First-principles data

r2SCAN+rVV10 run on a shorted capacitor of polar (Pca21) HfO2 (001) between W(110) electrodes, 8 cation planes thick, bcc W strained to fit the film, abrupt single-domain model, polarization counted from cubic fluorite, with 1/2 O removed for each outermost cation at its top interface, polarized toward the top interface, at the interface that the polarization points away from (remark: not checked against measurements) finished: O(film)–W(electrode) contacts per unit interface area = 19.1 per nm², shortest contact distance between film O and electrode W atoms = 2.07 angstrom, average O(film)–W(electrode) contact distance = 2.19 angstrom, Hf(film)–W(electrode) contacts per unit interface area = 28.0 per nm², shortest contact distance between film Hf and electrode W atoms = 2.91 angstrom, average Hf(film)–W(electrode) contact distance = 3.42 angstrom